Compound & Case & Functional & Remark & Result \\
\hline
amorphous InGaZnO4 (cooled at 3 K/ps) & O atom (neighbours Zn at 1.94 Å (which has 4 O), Zn at 2.05 Å (4 O), In at 2.19 Å (6 O), Zn at 2.22 Å (5 O); 2.35 Å from the defect) at interstitial H (charge 0; as H on metal; nearest metals Zn at 1.8 Å, Zn at 2.1 Å, In at 2.6 Å, Zn at 2.8 Å and In at 3.1 Å) & HSE06 on r²SCAN geometries & a learned potential made the glass; the structure isn't a minimum in HSE06; this form is never the stable one in HSE06 & s-like net spin within the atom's PAW radius 0.003 electrons; p spin population ρp inside the atom's PAW sphere 0.093 electrons \\
a-SiO2 with a surface OH coverage of 4.1 per nm² & reaction [CHO2]* + HfCp(NMe2)3 → NMe2* + [CHO2]Hf(C5H5)(NMe2)2 (HfCp(NMe2)3 = (cyclopentadienyl)tris(dimethylamido)hafnium) at a full inhibitor layer of HCOOH (bound by HCOOH + OH* → CHO2* + H2O; 4.1 per nm²), less one molecule per cell,, in-plane cell area 1.45 nm² & r²SCAN+rVV10 & not checked against measurements; from a constrained structure, not a true saddle; one patch of a glass that a learned potential made; the slab has a lower form & apparent activation energy relative to the separated reactants -0.44 eV; ETS − EIS, with the adsorbed state as initial state (IS) 0.62 eV \\